Formula  Space group  Method  B0 [GPa]
triclinic GaS2  P-1  r2SCAN+rVV10  26
cubic Cu4MnSn  F-43m  r2SCAN  126
monoclinic NiSbSr  C2/m  r2SCAN+rVV10  51
orthorhombic Cr6Ge6Hf  Amm2  r2SCAN  90
YScO3  Imma  r2SCAN  167
orthorhombic Na3NpO4  Fmmm  r2SCAN  73
monoclinic ScSrTe4Y  P2/m  r2SCAN+rVV10  36
orthorhombic La2NiSi3  Fmmm  r2SCAN  95